compound; symmetry; case; method; result
β-Al2TiO5; Cmcm; -; PBE0; calculated band gap 5.52 eV
monoclinic TiHf (010); Cm; 6.1 Å film; PBEsol; WF 3.27 eV